Computed values

[PBE+D3] AlB3N4 (R3m): volume = 7.0 Å^3/atom